Computed values

Formula & System & Theory & Remark & Result \\
\hline
gaseous CrO2Br2 & name: dibromodioxochromium & r2SCAN-D4//ωB97X-D3(BJ) & not checked against measurements; the double hybrid and the other functionals disagree & vertical ionization energy 10.79 eV; adiabatic ionization energy (AIE) including structural rearrangement of the cation 11.11 eV; vertical EA 3.02 eV; EA_ad 3.54 eV; VDE of the anion 3.76 eV \\
gaseous GeF4(py) & name: tetrafluoro(pyridine)germanium & r2SCAN-D4//ωB97X-D3(BJ) & not checked against measurements & vertical ionization energy 10.60 eV; first adiabatic ionization energy (cation fragmented but still loosely held together) 9.52 eV; vertical EA 0.67 eV; EA_ad 1.40 eV; VDE of the anion 1.94 eV \\
gaseous ScCp & name: (cyclopentadienyl)scandium & r2SCAN-D4//ωB97X-D3(BJ) & not checked against measurements & vertical ionization energy 5.54 eV; adiabatic ionisation potential (AIP) 5.50 eV; vertical EA 0.49 eV; EA_ad 0.53 eV; VDE of the anion 0.56 eV \\
gaseous AsH(tBu) & name: (tert-butyl)hydridoarsenic & CCSD(T)//ωB97X-D3(BJ) & not checked against measurements & vertical ionization energy 8.30 eV; adiabatic ionization energy (AIE) including structural rearrangement of the cation 7.76 eV; vertical EA 1.05 eV; EA_ad 1.15 eV; VDE of the anion 1.14 eV \\